DFT results

[r2SCAN ΔSCF] amorphous InGaZnO4 of low density (5.53 g/cm³), O atom (of a hydroxyl; neighbours Ga at 1.92 Å (which has 5 O), Zn at 2.09 Å (4 O), Zn at 2.13 Å (4 O); H at 0.979 Å; 0.98 Å from the defect) at interstitial H (charge +1; as a hydroxyl; nearest metals Zn at 2.4 Å, Zn at 2.4 Å, Zn at 2.4 Å, Ga at 2.4 Å and In at 2.7 Å) (remark: a learned potential made the glass; without the cell's charged background, about 0.2 eV higher per unit of positive charge): core-electron binding energy shift ΔCEBE of O 1s from the O mean in the defect-free film = 1.73 eV